First-principles data

ordered Ga0.5Al1.5O3 (R-3, #148), R-3 configuration, 12% heteroatomic pairs | revPBE+D3(BJ) (remark: doubtful: it includes the strain energy of another functional's geometry) | total energy with respect to the R3-ordered phase 1.531 meV/atom
In3ScO6 (indium scandium oxide) (R-3, #148), R-3 configuration, 50% heteroatomic pairs | PW91 (remark: doubtful: it includes the strain energy of another functional's geometry) | total energy with respect to the R3-ordered phase 1.328 meV/atom
Sc3GaO6 (scandium gallium oxide) (R-3, #148) | PBEsol (remark: doubtful: it includes the strain energy of another functional's geometry) | total energy with respect to the R3-ordered phase -6.430 meV/atom
ScGa2AlO6 (scandium gallium aluminum oxide) (R-3, #148), R-3 configuration, 0% heteroatomic pairs | SevenNet-0 (machine-learned potential) | total energy with respect to the R3-ordered phase 0.198 meV/atom